DFT results

[B3LYP-D4/C-PCM] intermediate 1 for oxidative attack of Br₂ on the Al-As bond of Al(OH)₂(H₂O)-AsH₂ (AlAs model cluster) in aqueous solution, 3 further explicit waters, etchant at 1 mol/L, multistep oxidation; at this point: with the bond whole and no new group other than water on the metal after the oxidant has split: Al–As_LG distance (LG: leaving group) = 2.703 Å